Q: What does r²SCAN + Boltzmann transport with a constant mean free path give for rhodium diselenide (space group Pnma, no. 62) (r2SCAN-relaxed structure, b < c < a) (remark: not checked against measurements; it has a gap, or nearly one, in some functional, so may be no metal)?
A: The transverse orbital magnetoresistance Δρ/ρ (averaged over three axes, with field times mean free path at 100 T nm) is 1.6 %, the transverse orbital magnetoresistance Δρ/ρ (averaged over three axes, with field times mean free path at 1000 T nm) is 87 %, the longitudinal orbital magnetoresistance Δρ/ρ (averaged over three axes, with field times mean free path at 100 T nm) is 0.33 % and the longitudinal orbital magnetoresistance Δρ/ρ (averaged over three axes, with field times mean free path at 1000 T nm) is 10 %.

Task: estimate the r²SCAN on r²SCAN+rVV10 geometries result for a surface W atom (bonded to 10 W, and to Cl of the adsorbate; level with the adsorbate-free surface's top heavy atom; one of 8 alike) beside the adsorbed product of the step MoCl4* → MoCl3* + Cl* (earlier: MoCl5 dissociates at its bond to Cl) on adsorbate-free W (110) facet (coverage = 0.88/nm2) (remark: the product may have lower forms).
Answer: Bader charge of W (ground state) 0.10 e, Bader charge of W (with the core hole, counting its charge) -0.45 e and range of the initial-state W 4f7/2 shifts over the like atoms (highest less lowest) 0.23 eV

Q: What does LDA give for perovskite SrTiO$_{3}$:Hf (6 Hf_Ti per 8 f.u.) (SQS, no configurational averaging, zero stress, space group: P21, pseudocubic axes: a ≤ b ≤ c) (remark: not checked against measurements; omits the quantum motion that keeps real SrTiO3 non-polar; includes local shifts around the defects)?
A: The mean polar displacement of Ti along a is 0.000 Å, the mean polar displacement of Ti along b is 0.000 Å and the mean polar displacement of Ti along c is 0.119 Å.

Task: estimate the ωB97M-V/SMD//B3LYP-D4 result for the reaction Si(OH)$_{3}$-OSn(OH)$_{3}$ + HF$_{2}$⁻ (aqueous Si–O cleavage, Sn silicate cluster model) (3 additional explicit H₂O, etchant at 1 mol L⁻¹, associative reaction path) (remark: this method missed its lab check; the change with temperature is unreliable; the metal has fewer neighbors than in many solids, so may react far more easily than its film; the metal may hold too few waters; forms with a further bridge, which can be much lower, were left out).
Answer: Gibbs energy barrier at 80 °C (largest rise from the reactants or any minimum reached first) 43.6 kJ/mol and log10 of the Eyring rate per bond in s⁻¹ (80 °C, 1 mol/L of etchant) 6.4

Task: estimate the scalar-relativistic PBE0 result for an isolated pair of neutral Sn and Sb atoms (lowest electronic state found, relative to the separate atoms) (remark: not checked against measurements).
Answer: interaction energy (2.4 Å apart) -1.983 eV

Q: What does transition-state theory on HSE06-D3(BJ)//r²SCAN+rVV10 give for the etch step *Zr + *OH + HF(g) → *Zr-F + H2O(g) (HF turning OH into H2O) on hydroxylated monoclinic ZrO2(001), with 7.5 bridging OH per nm² (1.07 nm² cell) (remark: not checked against measurements; the products lie above the transition state)?
A: The log10 of the rate of crossing the barrier in s⁻¹ (from the gas at 1 Torr, per free site, 600 °C) is 4.3, the log10 of the rate constant of crossing the barrier in s⁻¹ (from the adsorbed state, 25 °C) is 11.5, the log10 of the rate constant of crossing the barrier in s⁻¹ (from the adsorbed state, 250 °C) is 11.7 and the log10 of the rate constant of crossing the barrier in s⁻¹ (from the adsorbed state, 600 °C) is 11.8.

Q: What does GGA-PBEsol give for titanium-doped tetragonal-phase ZrO$_{2}$ (P42/nmc), doping level 3.12% of cation sites (stress-free, Zr$_{31}$TiO$_{64}$ SQS supercell, one configuration) (remark: not checked against measurements)?
A: The mean optical permittivity is 5.62.

Task: estimate the scalar-relativistic r²SCAN result for a two-atom system of uncharged N and As in free space (spin treatment: unrestricted, state: lowest found).
Answer: net number of unpaired spins (0.4 Å apart) 0.00, net number of unpaired spins (0.5 Å apart) 2, net number of unpaired spins (0.6 Å apart) 2, net number of unpaired spins (0.7 Å apart) 2, net number of unpaired spins (0.8 Å apart) 0.00 and net number of unpaired spins (0.9 Å apart) 0.00

Q: What does LDA on r²SCAN+rVV10 geometries give for a free-standing (112) film of 8 cation layers cut from tetragonal (P42/nmc) Hf0.5Zr0.5O2 (indexed on a 3.6 × 3.6 × 5.2 Å cell, Hf and Zr in alternate planes, at +3% biaxial strain, bare) (remark: not checked against measurements; it may have no barrier to the lower form; only metastable)?
A: The surface energy (mean of both faces, relative to the equally strained crystal) is 1.76 J/m², the energy relative to the bulk monoclinic (P21/c) phase without strain is 694.9 meV per cation and the magnitude of the difference between its faces' vacuum levels is 0.00 eV.

Task: estimate the harmonic transition-state theory on optB88-vdW//rev-vdW-DF2 result for the reaction TiNI3* + H* → TiNI2* + HI* on N/Ti-terminated TiN(100) (remark: the same calculation in rev-vdW-DF2 missed its lab check on barriers).
Answer: log10 of the forward rate constant in s⁻¹ (200 °C, per site at unit coverages) -2.5, log10 of the forward rate constant in s⁻¹ (300 °C, per site at unit coverages) 0.3, log10 of the forward rate constant in s⁻¹ (400 °C, per site at unit coverages) 2.2 and log10 of the backward rate constant in s⁻¹ (300 °C, per site at unit coverages) 11.9

Task: estimate the HSE06-D3(BJ)//r²SCAN+rVV10 with a ωB97M-V cluster correction result for the reaction SiH3(g) + H* → SiH4(g) (abstraction by a radical) at a surface Ge atom next to Ge on hydrogen-terminated Si(001)-2×1 surface (surface supercell of 2.36 nm²) (remark: r2SCAN+rVV10 missed its lab check on barriers).
Answer: activation barrier (from the adsorbed state) 0.35 eV, transition-state energy (relative to the separated reactants) 0.05 eV, reverse barrier (from the adsorbed products) 1.26 eV and overall barrier (largest rise from any state to a later one, desorption included) 0.35 eV

Task: estimate the RPBE ΔSCF on r²SCAN+rVV10 geometries result for a C atom (in C2H6ClSi; bonded to 3 H and Si) of reacted SiMe2Cl2 (split into C2H6ClSi (on Ru) and Cl (on Ru)) on adsorbate-free Ru (0001) facet (coverage = 0.99/nm2) (remark: its lab check passed, but had no case like this; other products may be lower).
Answer: core-level C 1s binding energy (from the Fermi level, calibrated to one measured line) 283.84 eV

Task: estimate the LAK on r²SCAN geometries result for an O atom (bonded to 1 In and 3 Zn; 3.82 Å from the defect) at interstitial H (charge +1; as a hydroxyl; nearest metals Zn at 2.2 Å, Ga at 2.5 Å, In at 2.6 Å, In at 2.9 Å and In at 2.9 Å) in non-crystalline In–Ga–Zn oxide with [In]:[Ga]:[Zn] = 3:1:2 (remark: such values missed their lab check; a learned potential made the glass).
Answer: quadrupole coupling C_Q of ¹⁷O 2.38 MHz

Q: What does HSE06 on r²SCAN geometries give for a Zn atom (bonded to 4 O; 2.78 Å from the defect) at an O vacancy holding one H (charge -1; as H on metal; the missing O was bonded to 2 In and 2 Zn; nearest metals In at 1.6 Å, In at 1.9 Å, In at 2.5 Å, Zn at 2.5 Å and Zn at 2.8 Å) in non-crystalline In–Ga–Zn oxide with [In]:[Ga]:[Zn] = 5:1:6 (remark: such values missed their lab check; a learned potential made the glass; it may ionize in a larger cell; metals trap two of the electrons, and in HSE06 such forms are almost never as stable as charge +1; includes a lasting rearrangement of the glass)?
A: The quadrupole coupling C_Q of ⁶⁷Zn is 29.3 MHz.

Task: estimate the r²SCAN+rVV10 result for a slab model of the antipolar orthorhombic Pbca HfO$_{2}$ (100) surface (free-standing, 6 cation layers) (indexed with a = 10.0 Å, b = 5.2 Å, c = 5.0 Å, coverage of 1 HF per 26 Å² on each surface) (remark: not checked against measurements).
Answer: surface energy (mean of both faces, relative to the crystal and free HF at 0 K) 0.79 J/m², energy relative to the bulk monoclinic (P21/c) phase and free HF at 0 K 240.7 meV per cation, energy of the crystal that it was cut from relative to the bulk monoclinic (P21/c) phase 24.0 meV per cation and energy change from the bare film (per HF taken up, negative if favorable) -2.591 eV

Q: What does r²SCAN give for off-center substitutional Cl at the Si site in lutetium monosilicide (space group Cmcm, no. 63) (remark: not checked against measurements)?
A: The formation energy relative to that of Cl's most stable site (extreme Lu-rich limit, where a native defect costs no energy) is 0.00 eV, the formation energy relative to that of Cl's most stable site (extreme Si-rich limit, where a native defect costs no energy) is 1.04 eV and the formation energy relative to that of Cl's most stable site (chemical potentials midway between their two extremes) is 0.00 eV.

Task: estimate the PBEsol + Boltzmann transport result for Pd$_{5}$Sr (space group P6/mmm, no. 191) (remark: the same calculation in r2SCAN missed its lab check).
Answer: phonon-limited resistivity at 373 K (along a) 25.4 μΩ cm, phonon-limited resistivity at 373 K (along c) 19.1 μΩ cm and phonon-limited resistivity at 373 K (averaged over directions) 22.9 μΩ cm

Task: estimate the RPBE//rev-vdW-DF2 result for acac(ads) + HCOOH(ads) → Hacac(ads) + HCOO(ads) on Cu(111) (Hacac: acetylacetone (enol), acac: acetylacetonate) (remark: no saddle, as the path falls straight to the products).
Answer: energy of the proposed path's top above the separately adsorbed reactants 0.27 eV

Task: estimate the r²SCAN + one-dimensional multiphonon theory with HSE06 coupling result for an Al$_{\mathrm{In}}$ center in bixbyite diindium trioxide (space group Ia$\bar{3}$, no. 206) (6-coordinate In site, mean In–O bond length 2.19 Å, spin-only moments 1 μB (charge +1) and 0 μB (charge 0), charge 0 in a higher-lying local minimum) (remark: other routes probably dominate; such values missed their lab check badly, and real capture can be far faster).
Answer: direct multiphonon capture cross-section at 300 K (electron capture at charge +1) 2.8e-18 cm²

Task: estimate the LAK on r²SCAN geometries result for an In atom (bonded to 5 O; to 6 O without the defect; 2.33 Å from the defect) at an O vacancy (charge +2; the missing O was bonded to 2 In and 2 Zn; nearest metals In at 2.2 Å, In at 2.3 Å, Zn at 2.4 Å, Zn at 2.8 Å and Zn at 3.0 Å) in non-crystalline In–Ga–Zn oxide with [In]:[Ga]:[Zn] = 3:1:1 (remark: such values missed their lab check, which had only other elements; a learned potential made the glass).
Answer: quadrupole coupling C_Q of ¹¹⁵In 220 MHz

Q: What does RPBE//r²SCAN+rVV10 give for the reaction N-SiH2I* + NH2 → N-SiHI* + NH3 (hydrogen abstraction by a radical; following N-H* + SiH2I2 → N-SiH2I* + HI; the grafted Si is bonded to one NH of the surface) on β-Si$_{3}$N$_{4}$(0001) terminated with 6.0 NH$_{2}$ and 6.0 NH groups per nm² (simulation cell of area 1.50 nm²) (remark: not checked against measurements)?
A: The activation barrier (from the adsorbed state) is 0.02 eV, the transition-state energy (relative to the separated reactants) is -0.01 eV, the reverse barrier (from the adsorbed products) is 1.06 eV and the overall barrier (largest rise from any state to a later one, desorption included) is 0.02 eV.

Task: estimate the transition-state theory on r²SCAN-D4//PBE0-D3(BJ) result for the gas-phase reaction ZnH(iBu) → ZnH2 + Me2C=CH2 (remark: not checked against measurements).
Answer: log10 of the high-pressure rate constant in s⁻¹ (200 °C) -3.8, log10 of the high-pressure rate constant in s⁻¹ (300 °C) -0.8 and log10 of the high-pressure rate constant in s⁻¹ (400 °C) 1.3

Task: estimate the PBE0-D3(BJ) result for gaseous SnCl3(NHEt).
Answer: dipole moment 3.12 D, HOMO energy -7.69 eV, theoretical HOMO-LUMO gap 5.40 eV, zero-point energy 226.4 kJ/mol, standard entropy at 298 K 444 J/(mol K) and harmonic wavenumber of the strongest infrared band 388 cm-1

Task: estimate the HSE result for Se on O's site in alpha-Al2O3 (space group R-3c) (remark: this charge state isn't settled).
Answer: distance from the Se atom to its nearest neighbour, Al (charge 0) 2.15 Å and displacement of the Se atom from the lattice site (charge 0) 0.15 Å